V_Al on the Al-terminated D0_22 Al3Hf(112) surface, surface reconstructed within the as-cleaved cell, lowest-energy structure found; PBEsol + transition-state theory with r2SCAN vibrations (remark: the same calculation in r2SCAN missed its lab check on pure metals' adatoms; its lowest form is Hf vacancy plus Hf on Al's site); log10 of the in-plane defect diffusivity perpendicular to [11-1] in cm²/s at 300 °C -10.6; log10 of the surface diffusion coefficient for mass transport times layer thickness, δD_s in cm³/s, at 100 °C across [11-1] for the stoichiometric crystal -35.4; log10 of the surface diffusion coefficient for mass transport times layer thickness, δD_s in cm³/s, at 300 °C across [11-1] for the stoichiometric crystal -26.5; log10 of the surface diffusion coefficient for mass transport times layer thickness, δD_s in cm³/s, at 400 °C across [11-1] for the stoichiometric crystal -24.0
wurtzite AlN in P63mc, N on Al's site, charge +1, spin 1/2, about Cs symmetry, nucleus: Al with 4 N at 1.86 to 2.11 Å, 3.12 Å from the atom with the most spin; PBEsol on HSE06 geometries (remark: the sign means little, as η is near 1); ²⁷Al C_Q 10.3 MHz
(133) twin boundary in TiSi2 with the C54 structure, cell axes named in order of increasing length, a, b, c; PBEsol + Landauer transport (remark: the same calculation in r2SCAN missed its lab check on pure metals' clean boundaries); resistance–area product (RA) 1.78 fΩ m²; mean probability of electron backscattering at the interface 52.6 %; Landauer conductance per unit cross-sectional area 0.2951 ×10¹⁵ S/m²
strontium copper phosphide (Sr2Cu6P5) in I4/mmm, r2SCAN-optimized geometry; r2SCAN + Boltzmann transport with a constant relaxation time (remark: this method missed its lab check on Hall coefficients for a constant mean free path); ordinary low-field Hall coefficient R_H for B ∥ a at 295 K (negative for electrons) 9.61 ×10⁻¹⁰ m³/C; R_H (ordinary, B → 0, B ∥ c, T = 295 K, negative if electron-like) 1.93 ×10⁻¹⁰ m³/C; ordinary ⟨R_H⟩ (295 K, B → 0, orientation average) 7.05 ×10⁻¹⁰ m³/C